DFT (PBE) predicts that HfSnSi2O8 (space group I-4m2) has a calculated minimum direct band gap of 2.627 eV.

DFT (PBEsol) predicts that LiRuCd2 (space group Fm-3m) (on the lattice of LiRuIn2) has a calculated band-gap energy of 0.00 eV.

MACE-MPA-0 (machine-learned potential) predicts that LiNbNCl (space group P-6m2) has a lowest Γ-point phonon frequency excluding acoustic modes (imaginary reported as negative) of -33.99 1/cm.

AM05+U predicts that Sr2NbTiO6 (space group P4/mmm) ((001) biaxial strain, ε = -1.5%) has a density of states within about 0.2 eV of the Fermi energy of 0.186 states/eV per atom.

DFT (PBEsol) gives NbMnPb2Si2 (space group C2/m) a unit-cell parameter a of 8.963 Å, a lattice constant b of 3.563 Å, a cell parameter along the c axis of 7.485 Å, a volumetric mass density of 9.023 g/cm3, an average nearest-neighbor distance of 2.698 Å and an angle β between the conventional lattice vectors a and c of 107.8 degrees.

DFT (PBEsol) gives ErZnPb (space group F-43m) ((001) biaxial strain, ε = +3%) (remark: not the ground state) a magnetic moment per atom of 0.78 μB per atom.

rev-vdW-DF2 gives PbGeS2 (space group Pmc21) (-1.5% uniaxial strain along [100]) a longest S bond length in the first coordination shell of 2.491 Å and an average transverse strain of 0.621 %.

Stillinger-Weber (force field) predicts that ordered Hg0.5Zn0.5S0.5Se0.5 (space group R3m) has an incompressibility of 68 GPa.

DFT (PBE) predicts that ordered Ge0.625Si0.375 (space group P3m1) ((0001) biaxial strain, ε = +1.5%) (remark: without LO-TO splitting) has a top zone-centre optical mode of 386 1/cm.

PET-OMat-S (machine-learned potential) gives W2MoO9 (space group P4/mmm) a C44 of 73.82 GPa.

DFT (PBE) gives LiAlAs2O7 (space group C2) a V/N of 11.3 A^3/atom.

r2SCAN meta-GGA predicts that Li4FeOsO6 (space group C2) has a max. atomic spin moment m_s of 4.050 μB.